First-principles data

compound, space group, case, method, result
Ru (10-12) twin boundary doped with two B atoms, -, -, DFT-PBE, boundary energy -0.445 J/m²; work of separation 5.05 J/m²; embrittling potency 0.397 eV per solute; segregation energy of the least bound solute -1.89 eV
LuSc₃N₄, #166, -, DFT-r2SCAN, shear modulus 163 GPa; Young's modulus 386 GPa
Li₂BaPd₂ (103) surface, #139, -, DFT-r2SCAN, work function 2.91 eV
LaPt₃ (221) surface, #221, -, DFT-PBE, work function 3.95 eV
ordered RbI₀.₂₅Cl₀.₇₅, #229, -, DD-r2SCANH with spin-orbit coupling, calculated band gap 7.08 eV
LiCrNH, #123, -, DFT-r2SCAN, density 3.85 g/cm³; energy above competing phases 94 meV/atom; cohesive energy 3.62 eV/atom; states at Fermi level 0.33 per eV per atom
Dy3Ag4Ge4, Immm, (011) surface, DFT-r2SCAN, work function 3.81 eV
Pt₅ZnP (112) surface, #123, -, DFT-r2SCAN, work function 5.28 eV